formula  space group  functional  states at the Fermi level [per eV per atom]
Sc2FeIr9  P4/mmm  r²SCAN  0.86
La6Pt4Sn  Cmcm  r²SCAN  0.59